{"formula": "Ni5Al3", "sg": "Cmmm", "case": "off-center O on Al's site, the 4j Al site, with the a axis shorter than b", "xc": "RPBE", "remark": "not checked against measurements", "formation energy above that of the most favorable O site, at the Ni-rich extreme where the formation energy of a native defect falls to zero [eV]": 1.38, "formation energy above that of the most favorable O site, at the Al-rich extreme where the formation energy of a native defect falls to zero [eV]": 2.25, "defect formation energy relative to the lowest-energy O site, with chemical potentials halfway between their extremes [eV]": 1.82}
{"formula": "Re", "sg": "P63/mmc", "case": "Cu diffusing by the vacancy mechanism, substitutional on the Re site, paired with V_Re", "xc": "optB86b-vdW on r2SCAN geometries", "remark": "not checked against measurements", "E_m (3D) [eV]": 1.72, "highest transition-state energy among the impurity hops, referenced to the ground-state impurity–vacancy complex [eV]": 1.54, "vacancy–solute binding energy, positive for attraction [eV]": 0.10}
{"formula": "Be-alloyed rock-salt MgO containing 2 Be in place of Mg per 16 formula units", "case": "one quasi-random cell, (001) film at 0% biaxial strain, space group Cm", "xc": "GGA-PBEsol", "remark": "not checked against measurements", "E(strained) − E(stress-free) [meV per formula unit]": 0.0, "½(σ_11 + σ_22) in the film plane (positive when tensile) [GPa]": 0.0}
{"formula": "amorphous HfO2 film surface with an areal OH density of 6.7/nm²", "case": "reaction OH* + PhPO3H2 → C6H6O3P* + H2O (with further changes of bonds; PhPO3H2 = phenylphosphonic acid), lateral cell area: 1.19 nm²", "xc": "r2SCAN+rVV10", "remark": "not checked against measurements; one patch of a glass that a learned potential made; other bonds change too", "ΔE_r for non-interacting reactants going to non-interacting products [eV]": -2.27}
{"formula": "the gas-phase dissociative electron attachment e⁻ + AlMe3(py) → AlMe2(py)⁻ + CH3", "case": "py: pyridine", "xc": "r2SCAN-D4//ωB97X-D3(BJ)", "remark": "not checked against measurements; a ground state's spin is unsure", "thermodynamic energy threshold E_thr at 0 K [eV]": 2.35}
{"formula": "monoclinic Ga2O3", "case": "pair made of H in an interstitial position and Ga-site In, charge +1, at a 6-fold site of Ga, C1 symmetry, atom: the defect's H, with 1 O as neighbours", "xc": "r2SCAN meta-GGA", "H...O separation to the closest acceptor toward which the O-H bond is directed [Å]": 1.74, "O···O separation in the O–H···O contact with the nearest acceptor that the bond faces [Å]": 2.71, "angle at H between the donor O and the nearest acceptor (O) that the O-H group faces [degrees]": 164}
{"formula": "gaseous BMe2Cl", "case": "name: chlorodimethylborane", "xc": "ωB97M-V//ωB97X-D3(BJ)", "vertical IP [eV]": 10.72, "IP_ad [eV]": 10.27}
{"formula": "neutral Se atom interacting with a neutral Ta atom in vacuum", "case": "zero of energy at infinitely separated atoms, lowest electronic state obtained", "xc": "scalar-relativistic r2SCAN", "remark": "not checked against measurements; lacks spin-orbit coupling, which matters here", "interatomic potential energy U(r) at r = 1.6 Å [eV]": 9.285, "interatomic potential energy U(r) at r = 1.8 Å [eV]": -0.321, "interatomic potential energy U(r) at r = 2 Å [eV]": -4.130}
{"formula": "Σ3(11-1)/(-1-15)[1-10] asymmetric tilt GB in diamond cubic Ge", "xc": "r2SCAN meta-GGA", "remark": "not checked against measurements", "work of separation of the perfect crystal along the grain boundary planes [J/m^2]": 2.62}
{"formula": "Cu_i in amorphous TiSi", "case": "atom relaxed after insertion at the largest voids, unweighted mean over sites", "xc": "r2SCAN meta-GGA", "remark": "not checked against measurements; a learned potential made the glass", "incorporation energy with respect to bulk Cu [eV]": -0.01}
{"formula": "gas-phase dissociation Ir(hfac)(C2H4)2 → Ir(C2H4)2 + hfac", "case": "hfac: hexafluoroacetylacetonato", "xc": "r2SCAN-D4//ωB97X-D3(BJ)", "remark": "not checked against measurements", "BDE(0 K) [eV]": 4.14}
{"formula": "LaBi", "sg": "Fm-3m", "xc": "r2SCAN + Boltzmann transport with electron-phonon scattering", "remark": "this method missed its lab check; without dispersion, so weakly bound layers or chains may lie too far apart; its Fermi surface is small, so slight doping could change this greatly; may not be converged", "ρ_ph(295 K) [micro-ohm cm]": 114, "carrier mean free path of the electrons at 295 K, as the ρλ product over the electron-phonon resistivity [nm]": 24.2}
{"formula": "CH4 on (131)-oriented C54 TiSi2 with a mixed Si/Ti terminating layer (crystal axes chosen so that a < b < c)", "xc": "rev-vdW-DF2", "change in zero-point vibrational energy (ZPVE) upon adsorption [eV]": 0.04, "net atoms-in-molecules (AIM) charge of the adsorbate [e]": -0.02, "work function change upon adsorption at one adsorbate per 1.11 nm² [eV]": -0.37, "highest adsorbate normal-mode frequency (harmonic approximation) [1/cm]": 3081}
{"formula": "a-InGaZnO4 at a low density of 4.75 g/cm³", "case": "O atom (bonded to 1 In, 1 Ga and 1 Zn; 3.59 Å from the defect) at interstitial H (charge -1; as H on metal; nearest metals In at 1.7 Å, In at 3.0 Å, Ga at 3.2 Å, In at 3.3 Å and Zn at 3.6 Å)", "xc": "r2SCAN meta-GGA", "remark": "such values missed their lab check; a learned potential made the glass; usually not the lowest form at this charge", "¹⁷O quadrupole coupling C_Q (eQV_zz/h) [MHz]": -4.98, "η_Q": 0.82}
{"formula": "aqueous conversion of [Ge(C4H4O6)(OH)2(H2O)] (trigonal bipyramidal, singlet, ligand bound by 1 alcohol O and 1 carboxyl O, protonated at alcohol O and carboxyl O) to [Ge(C4H4O6)(OH)2] (tetrahedral, singlet, ligand bound by 1 alcohol O and 1 carboxyl O, protonated at alcohol O and carboxyl O)", "case": "balanced by liquid water; ligand, in any protonation state: L-tartrate", "xc": "LC-ωPBE-D3(BJ)/SMD//B3LYP-D4 with no outer waters", "remark": "not checked against measurements", "ΔG° at 25 °C [kJ mol⁻¹]": 10.9}
{"formula": "electron-induced dipolar dissociation of gaseous SbOF into F⁻ and SbO⁺", "xc": "PBE0-D3(BJ)//ωB97X-D3(BJ)", "remark": "not checked against measurements", "thermodynamic energy threshold E_thr at 0 K [eV]": 9.53}